According to r²SCAN+SOC, a neutral Si interstitial in CaLaAgSi3 (Fmmm) (24-atom cell, from the pure elements) has a formation energy of 2.20 eV.
According to rev-vdW-DF2, the neutral nitrogen vacancy in Sr₂RuGaN (P4/mmm, tetragonal) (30 atoms per supercell) has a density of states within about 0.4 eV of the Fermi level of 0.600 states/eV per atom.
At the r²SCAN+D3(BJ)-ATM level, GaVO₄ (C2/m, monoclinic) shows a hole mass (harmonic mean over directions) of 2.051 m_e.
According to MACE-MPA-0+D3(BJ) (machine-learned potential), P substituting for Se (site 2 of 2) in ZrSe2 (P63/mmc) (1 in 24) has a substitution energy of 1.66 eV.
At the GGA-PBEsol level, TaVWSi₆ (Fmm2, orthorhombic) shows a volume of 13.5 Å³ per atom.
According to MACE-MPA-0 (machine-learned potential), nickel substituting for iridium in V₂MoIr (Fm3̄m, cubic) (1 out of 8) has a substitution energy of 1.25 eV.
According to r²SCAN, Hf₂Pt₂AlBi (I4̄2d, tetragonal) has a volume of 21.0 Å³ per atom.
According to GGA-PBEsol, gold substituting for silicon in Mg₂SiO₄ (P3̄m1, trigonal) (1 out of 6) has a substitution energy of 10.70 eV.
At the r²SCAN+SOC level, silver substituting for palladium (12-fold site) in Pd₅InGe (P4/mmm, tetragonal) (1 out of 20) (remark: doubtful: it includes the strain energy of another functional's geometry) shows a substitution energy of 0.31 eV.
At the HSE level, a neutral Br vacancy (site 2 of 3) in NaGaBr4 (Pnma) (24-atom cell) shows a computed widest gap near the Fermi level of 1.730 eV, a computed gap between filled and empty levels of 1.668 eV, a net spin moment of the cell of 1 μB and a largest spin moment on one atom of 0.277 μB.
According to r²SCAN, lead substituting for niobium in A15 Nb₃Al (Pm3̄n, cubic) (1 out of 24) has a lattice constant a of 5.207 Å, a mean distance from the doped site to its 14 nearest neighbours of 3.107 Å and a change in volume per atom of 1.393 %.
At the GGA-PBEsol level, arsenic substituting for selenium (next to 1 Mn and 2 Pt) in a sheet of MnPt₂Se₆ (1 out of 18) shows a substitution energy of 1.00 eV.
According to SevenNet-0+D3(BJ) (machine-learned potential), a neutral F interstitial in NaInGe2O6 (C2/c) (40-atom cell, from the pure elements) has a formation energy of -0.25 eV.
At the SevenNet-0 (machine-learned potential) level, Cr₁₂Co₃Ru (Fm3̄, cubic) shows a formation energy of -0.07 eV per atom.
At the HSE level, the (101̄0) face of MgAg₃Zn₃ (P6₃/m, hexagonal) (13.0 Å slab) shows a work function of 4.46 eV.
According to DFT-LDA, the (110) face of Rb₂NaCrF₆ (Fm3̄m, cubic) (11.9 Å slab) has an ionization energy of 4.56 eV.